DFT results

Compound	Symmetry	Theory	Density of states within about 0.2 eV of the Fermi level [states/eV per atom]
LaScNi₂Sn₂	P-3m1, #164	MS0	0.426